First-principles data

a collision-limit estimate on r2SCAN-D4//PBE0-D3(BJ) gives the gas-phase reaction GaH3 → GaH2 + H (remark: not checked against measurements) a log10 of an upper bound on the high-pressure rate constant in s⁻¹ (200 °C) of -19.2, a log10 of an upper bound on the high-pressure rate constant in s⁻¹ (300 °C) of -12.9 and a log10 of an upper bound on the high-pressure rate constant in s⁻¹ (400 °C) of -8.4.